First-principles data

[rev-vdW-DF2] substitutional Rh at the Ru site 2.1 Å below the Al/Ru-terminated RuAl(110) surface: z(Rh) − z(top atoms of clean surface) = -2.13 angstrom, distance of Rh from the ideal lattice position = 0.02 angstrom, closest rhodium–aluminum contact distance = 2.58 angstrom, closest rhodium–ruthenium contact distance = 2.98 angstrom, q_Bader(Rh) = -1.78 e, maximum displacement of the host atoms = 0.02 angstrom
[rev-vdW-DF2] Rh-doped Pd(111) (one substitutional Rh in the topmost layer): z(Rh) − z(top atoms of clean surface) = -0.13 angstrom, distance of Rh from the ideal lattice position = 0.13 angstrom, closest rhodium–palladium contact distance = 2.67 angstrom, q_Bader(Rh) = 0.07 e, maximum displacement of the host atoms = 0.03 angstrom